Calculated properties

| formula | case | theory | remark | initial-state O 1s binding-energy shift (relative to its element's mean in the defect-free film) [eV] | initial-state O 1s binding-energy shift (relative to the same atom without the defect) [eV] |
|---|---|---|---|---|---|
| amorphous InGaZnO4 (cooled at 270 K/ps) | O atom (bonded to 2 Ga and 1 Zn; 3.74 Å from the defect) at interstitial H (charge +1; as a hydroxyl; nearest metals Ga at 2.3 Å, Ga at 2.7 Å, Zn at 2.7 Å, In at 2.8 Å and Zn at 3.0 Å) | r2SCAN meta-GGA | not checked against measurements; a learned potential made the glass; without the cell's charged background, about 0.2 eV higher per unit of positive charge; with the core hole its sign may differ | 0.11 | 0.04 |
| glassy In2O3 | O atom (bonded to 4 In; 3.39 Å from the defect) at interstitial H (charge -1; as a hydroxyl; nearest metals In at 2.3 Å, In at 2.6 Å, In at 2.7 Å, In at 2.8 Å and In at 3.0 Å) | r2SCAN meta-GGA | not checked against measurements; a learned potential made the glass; it may ionize in a larger cell; metals trap two of the electrons, and in HSE06 such forms are almost never as stable as charge +1; includes a lasting rearrangement of the glass; without the cell's charged background, about 0.2 eV higher per unit of positive charge; with the core hole its sign may differ | 0.34 | 0.02 |
| amorphous In-Ga-Zn oxide (In:Ga:Zn = 3:2:1) | O atom (bonded to 2 In and 2 Zn; 3.45 Å from the defect) at an O vacancy (charge 0; the missing O was bonded to 2 In, 1 Ga and 1 Zn; nearest metals Zn at 1.7 Å, Ga at 1.7 Å, In at 2.6 Å, In at 3.0 Å and In at 3.7 Å) | r2SCAN meta-GGA | not checked against measurements; a learned potential made the glass; with the core hole its sign may differ | 0.22 | -0.14 |
| amorphous ternary oxide containing indium and gallium in a mole ratio of 2 to 1 | O atom (neighbours Ga at 1.89 Å (which has 4 O), Ga at 1.94 Å (4 O), In at 2.39 Å (6 O); 3.24 Å from the defect) at an O vacancy (charge 0; the missing O was bonded to 1 In and 2 Ga; nearest metals In at 1.7 Å, Ga at 1.8 Å, Ga at 2.5 Å, Ga at 3.3 Å and In at 3.4 Å) | r2SCAN meta-GGA | not checked against measurements; a learned potential made the glass; includes a lasting rearrangement of the glass; with the core hole its sign may differ | 0.68 | 0.86 |
| amorphous ternary oxide containing indium and gallium in a mole ratio of 1 to 2 | O atom (bonded to 1 In and 2 Ga; 3.90 Å from the defect) at an O vacancy (charge +2; the missing O was bonded to 1 In and 2 Ga; nearest metals In at 1.9 Å, Ga at 2.0 Å, Ga at 2.1 Å, In at 3.3 Å and In at 3.4 Å) | r2SCAN meta-GGA | not checked against measurements; a learned potential made the glass; includes a lasting rearrangement of the glass; without the cell's charged background, about 0.2 eV higher per unit of positive charge; with the core hole its sign may differ | 0.27 | 0.82 |
| amorphous 1:1:4 indium-gallium-zinc oxide | O atom (bonded to 4 Zn; 3.77 Å from the defect) at an O vacancy holding two H (charge +2; as one H on metal and a hydroxyl; the missing O was bonded to 1 Ga and 2 Zn; nearest metals Ga at 1.8 Å, Zn at 1.9 Å, Zn at 2.9 Å, Ga at 3.3 Å and Zn at 3.4 Å) | r2SCAN meta-GGA | not checked against measurements; a learned potential made the glass; without the cell's charged background, about 0.2 eV higher per unit of positive charge; with the core hole its sign may differ | 0.37 | 0.28 |
| amorphous In-Ga-Zn oxide (In:Ga:Zn = 3:1:1) | O atom (bonded to 2 In and 2 Ga; 2.84 Å from the defect) at an O vacancy holding one H (charge +1; as H on metal; the missing O was bonded to 3 In; nearest metals In at 2.1 Å, In at 2.1 Å, In at 2.1 Å, Ga at 3.5 Å and In at 3.8 Å) | r2SCAN meta-GGA | not checked against measurements; a learned potential made the glass; without the cell's charged background, about 0.2 eV higher per unit of positive charge; with the core hole its sign may differ | 0.39 | 0.03 |
| amorphous 2:1:3 indium-gallium-zinc oxide | O atom (bonded to 2 In and 2 Zn; 3.32 Å from the defect) at interstitial H (charge +1; as a hydroxyl; nearest metals In at 2.3 Å, Zn at 2.5 Å, In at 2.6 Å, Zn at 3.0 Å and In at 3.1 Å) | r2SCAN meta-GGA | not checked against measurements; a learned potential made the glass; without the cell's charged background, about 0.2 eV higher per unit of positive charge; with the core hole its sign may differ | 0.21 | -0.01 |